Calculated properties

| Compound | Symmetry | Case | Method | Remark | Result |
|---|---|---|---|---|---|
| orthorhombic Na9Ni7Al12O36 | Amm2, no. 38 | - | DFT (r2SCAN) | - | calculated least direct gap 0.77 eV |
| beta-B2O3 | Cmc21 | - | hybrid DFT (HSE06) | - | calculated least direct gap 10.98 eV |
| orthorhombic BaPdO2 | Pnma, no. 62 | - | hybrid DFT (HSE06) | - | calculated least direct gap 3.44 eV |
| rhombohedral NaCd6Al5As4S8 | R3m, no. 160 | - | hybrid DFT (HSE06) | - | calculated least direct gap 2.15 eV |
| triclinic Bi2O2(SeO3) | P1, no. 1 | no spin | r2SCAN+rVV10 | - | calculated least direct gap 2.92 eV |
| orthorhombic Na3AlAs2 | Ibam, no. 72 | - | SCAN | - | calculated least direct gap 1.58 eV |
| trigonal Nb2V4O9 | P3_1, no. 144 | - | hybrid DFT (HSE06) | - | calculated least direct gap 1.07 eV |
| AsF5 | P63/mmc | - | hybrid DFT (HSE06) | - | calculated least direct gap 7.60 eV |
| monoclinic GdS2 | P2_1/c, no. 14 | - | hybrid DFT (HSE06) | - | calculated least direct gap 1.89 eV |
| rhombohedral MgScHfTiO6 | R3, no. 146 | - | hybrid DFT (HSE06) | - | calculated least direct gap 2.70 eV |
| tetragonal Cs2Au2Hg | I4/mmm, no. 139 | - | hybrid DFT (HSE06) | - | calculated least direct gap 0.99 eV; calculated band gap with spin-orbit coupling 0.91 eV |
| Ba4Mn3O10 | Cmce | - | hybrid DFT (HSE06) | - | calculated least direct gap 3.70 eV; calculated band gap with spin-orbit coupling 3.67 eV |
| monoclinic SrLuAgTe3 | P2_1/m, no. 11 | - | r2SCAN+rVV10 | - | calculated least direct gap 0.99 eV |
| Ga2IrO6 | P312 | - | hybrid DFT (HSE06) | - | calculated least direct gap 1.09 eV |
| monoclinic PmP2O6Br | P2_1, no. 4 | - | r2SCAN+rVV10 | 4f levels left out | calculated least direct gap 5.19 eV |
| Na14LaTcSi4O20 | I-4 | - | hybrid DFT (HSE06) | - | calculated least direct gap 2.06 eV; calculated band gap with spin-orbit coupling 2.06 eV |